Calculated properties

| Crystal | Case | Method | Result |
|---|---|---|---|
| second transition state for cleavage of the In–O bond in the In2O3 cluster model InCl2(H2O)-OIn(OH)2(H2O) by HF2⁻ in water | 3 further explicit waters, etchant at 1 mol/L, a path on which the metal first binds the new group; at this point: In-F forms | ωB97M-V/SMD//B3LYP-D4 | In-O Wiberg bond order (bond to the leaving group) 0.39; intrinsic atomic orbital charge on the central In 1.35 e; intrinsic atomic orbital charge on the leaving O -0.90 e; In-F Wiberg bond order (forming bond) 0.08 |
| first transition state in the aqueous cleavage of the In-O bond of In(OH)2(H2O)-OGa(OH)2(H2O) (a cluster model of an oxide of In, Ga, Zn or Sn, such as IGZO or ITO) by oxalic acid | 3 further explicit waters, etchant at 1 mol/L, a path on which the metal first binds the new group; at this point: In-O forms and H transfer | ωB97M-V/SMD//B3LYP-D4 | In-O Wiberg bond order (bond to the leaving group) 0.45; intrinsic atomic orbital charge on the central In 1.70 e; intrinsic atomic orbital charge on the leaving O -0.86 e; In-O Wiberg bond order (forming bond) 0.09 |